According to PET-OMat-S (machine-learned potential), Pt3Cu5 (I-4m2) has a bulk modulus of 179 GPa. At the MEAM (force field) level, tetragonal Co4Fe3 (I4/mmm, #139) shows a bulk modulus of 213 GPa. At the SevenNet-0 (machine-learned potential) level, rhombohedral LaAgO2 (R-3m, #166) shows a bulk modulus of 86 GPa. According to SevenNet-0 (machine-learned potential), hcp Fe (P63/mmc) has a bulk modulus of 172 GPa. Measurements on Fe (Im-3m) find a bulk modulus of 170 GPa (isothermal). At the PET-OMat-S (machine-learned potential) level, Lu2N (P63mc) shows a bulk modulus of 81 GPa. At the MACE-MPA-0 (machine-learned potential) level, trigonal RhBaPO6 (P-31c, #163) shows a bulk modulus of 109 GPa. At the WC level, half-Heusler CoVGe shows a bulk modulus of 198 GPa. According to SevenNet-l3i5+D3(BJ) (machine-learned potential), rhombohedral Sc2CI2 (R-3m, #166) (initial space group C2/m) has a bulk modulus of 60 GPa. According to PET-OMat-S (machine-learned potential), tetragonal Ga2Rh2ZrHfMg2 (P-4m2, #115) has a bulk modulus of 116 GPa. At the r2SCAN meta-GGA level, cubic Ta7Ge (Pm-3, #200) (with the lattice vectors of V7Ge) shows a bulk modulus of 527 GPa. According to EAM (force field), monoclinic Ni3W (P21/m, #11) (remark: doubtful: it relaxed to a cell whose proportions differ from the given one's by over 8%) has a bulk modulus of 166 GPa. At the SevenNet-l3i5 (machine-learned potential) level, cubic MoTaNb2 (Fm-3m, #225) shows a bulk modulus of 205 GPa. According to PET-OMat-S (machine-learned potential), monoclinic Na2H2Te (C2/c, #15) has a bulk modulus of 18 GPa. At the MACE-MPA-0 (machine-learned potential) level, trigonal Co6N (P-31m, #162) shows a bulk modulus of 181 GPa. According to SevenNet-0 (machine-learned potential), tetragonal NiCo2Fe9 (P4/mmm, #123) has a bulk modulus of 206 GPa. At the CHGNet 0.3.0 (machine-learned potential) level, trigonal V2TiBaO8 (P-3m1, #164) shows a bulk modulus of 52 GPa. At the PET-MAD-S 1.6 (machine-learned potential) level, Mo3Au2 (I4/mmm) shows a bulk modulus of 175 GPa. According to r2SCAN meta-GGA, Ba2Cu2Cd2S5 (C2/m) has a bulk modulus of 49 GPa. At the r2SCAN+D3(BJ) level, C6H4BrNO (P21) shows a bulk modulus of 9 GPa. At the HSE06 hybrid DFT level, trigonal Al10WNb (P312, #149) shows a bulk modulus of 126 GPa. At the CHGNet 0.3.0 (machine-learned potential) level, vacancy-ordered double perovskite Cs2TeCl6 (Fm-3m) shows a bulk modulus of 7 GPa. At the r2SCAN meta-GGA level, tetragonal Bi2Mg2RbCs (P4mm, #99) shows a bulk modulus of 18 GPa. According to PET-OMat-S (machine-learned potential), Co3Bi (I4/mmm) has a bulk modulus of 133 GPa. At the PET-OMat-S (machine-learned potential) level, TiMnRh2 (Pmmm) shows a bulk modulus of 148 GPa.